Calculated properties

When B2 MoTa is calculated with optB88-vdW, the K_0 is 233 GPa. When the tantalum tungsten oxide TaWO4 [Cmmm] is calculated with DFT (r2SCAN), the a-axis length is 7.027 angstrom, the cell parameter along the b axis is 7.066 angstrom and the lattice parameter c is 2.766 angstrom. We ran DFT (r2SCAN) on an ordered AlAs0.5P0.5(010) slab [Pmc2_1] (13.6-Å-thick slab) (remark: doubtful: it includes the strain energy of another functional's geometry) and found that its surface energy per unit area is 0.81 J/m². We ran DFT (PBEsol) on a GaInSbAs(11-20) slab [P3m1] (8.6-Å-thick slab) and found that its electron affinity (EA) is 3.90 eV. When Ti2CN [R-3m] is calculated with DFT (PBEsol), the density of states within about 0.2 eV of the Fermi energy is 0.322 states/eV per atom and the average electron speed at the Fermi level is 6.147 10⁵ m/s. When a neutral C vacancy in K2PdC2 [P-3m1] (30-atom cell, from the pure elements) is calculated with SevenNet-0+D3(BJ) (machine-learned potential), the defect formation energy is 2.63 eV. We ran hybrid DFT (HSE06) on the (110) surface plane of MgGeAs2 (magnesium germanium arsenide) [I-42d] (10.6-Å-thick slab) and found that its calculated E_g^dir is 1.577 eV. When intermetallic TiW [Cmmm] is calculated with DFT (r2SCAN), the density of states within about 0.2 eV of the Fermi energy is 1.318 states/eV per atom and the average electron speed at the Fermi level is 4.201 10⁵ m/s. When the (001) surface of ε-FeSi [P213] (11.0 Å film) is calculated with DFT (PBEsol) (remark: doubtful), the work function Φ is 4.65 eV. We ran DFT (PBEsol) on a rutile titanium dioxide(110) slab (6.5-Å-thick slab) and found that its electron affinity (EA) is 5.12 eV. Experiment gives TiO2 (rutile, P42/mnm) an electron affinity of 3.9 eV (approximate). When the (11-20) surface of CdZnSeTe [P3m1] (6.4 Å film) is calculated with DFT (PBEsol), the ionization energy is 5.63 eV. When the (010) surface of In3PAsSb [Imm2] (8.9 Å film) is calculated with PBE+D3(BJ) (remark: doubtful: it includes the strain energy of another functional's geometry), the surface energy per unit area is 0.61 J/m².